Computed values

hexagonal MoPb2 in #180 by PW91 (remark: doubtful: it includes the strain energy of another functional's geometry) → E_form 0.73 eV/atom